With GGA-PBE, we obtain for ordered Sc0.5Ga0.5N in R-3m (in the InGaN2 lattice) an electron effective mass of 0.53 mₑ.

With GLLB-SC, we obtain for HfSnO2S in P4/mmm (under 4 GPa) a hole eff. mass (directional harmonic avg.) of 0.146 mₑ.

Calculations on SrFI in P63/mmc with revPBE (remark: without LO-TO splitting) yield a maximum zone-center phonon frequency (no LO-TO splitting) of 238 cm⁻¹.

With PBEsol+D3, we obtain for ordered Cd0.5Hg0.5Te in P3m1 (ε_[11-20] = -3%, uniaxial) an E_strain of 3.752 meV/atom and a uniaxial stress (tension positive) of -1.236 GPa.

With MACE-MPA-0 (machine-learned potential), we obtain for NiPdPtFe in Pmmm (+2% biaxial strain parallel to (001)) an E_strain of 7.300 meV/atom and a mean in-plane stress σ∥ (positive = tensile) of 4.082 GPa.

With HSE, we obtain for SbBiO4 in Cmcm a calculated energy band gap of 3.31 eV.

Calculations on Ti2PbBaO6 in Pmm2 (+1.5% biaxial strain parallel to (001)) with GGA-PBEsol yield a volume per atom of 12.8 A^3/atom.

Calculations on Ir3WO8 in R-3 ((0001) plane strained biaxially by +2.4%, remaining dimensions unchanged) with PET-OMAD-S (machine-learned potential) yield an E_strain of 21.69 meV/atom and a mean in-plane stress σ∥ (positive = tensile) of 14.20 GPa.